Computed values

BaSrPt2As2 [P-6m2], 2 + 2 superlattice
functional: PET-OMAD-S (machine-learned potential)
ΔEf: -0.96 eV per atom

Zr₃Nb₃Hg₂ intermetallic [R32], m/n superlattice, m = 1, n = 1
functional: SevenNet-0 (machine-learned potential)
ΔEf: 0.03 eV per atom

Ta3CN2 [P-6m2]
functional: LDA
ΔEf: -1.35 eV per atom

ordered Hf₀.₅Ti₀.₅N [P6̄m2]
functional: MACE-MPA-0 (machine-learned potential)
ΔEf: -1.73 eV per atom

ZrSiN₂O [Cc]
functional: PBEsol
ΔEf: -1.89 eV per atom

Hf₂GeSiO₈ [I4̄]
functional: AM05
remark: doubtful: it includes the strain energy of another functional's geometry
ΔEf: -2.85 eV per atom

TiTaWVC₂ [Pm], m/n superlattice, m = 1, n = 1
functional: PBE
ΔEf: -0.53 eV per atom

MgZnCd₂O₄ (magnesium zinc cadmium oxide) [P4̄m2], m/n superlattice, m = 1, n = 1
functional: SevenNet-0 (machine-learned potential)
ΔEf: -1.53 eV per atom